Computed values

reaction of H3O⁺(aq) with the low-k SiOCH model cluster Si(CH3)(OH)2-OSiH3 that hydrolyzes the Si–O bond, 2 extra explicit H2O, [etchant] = 1 M, associative pathway; ωB97M-V/SMD//B3LYP-D4 (remark: this method missed its lab check; probably too high, as the hydronium must stay beside the bond); maximum Gibbs energy rise from the reactants or any minimum to a later transition state at 25 °C: 86.8 kJ mol⁻¹; log10 k (Eyring, per bond, k in s⁻¹, 25 °C, 1 M etchant): -2.4; dilute-limit log k at 25 °C (k = second-order Eyring rate constant per bond in M⁻¹ s⁻¹): -2.4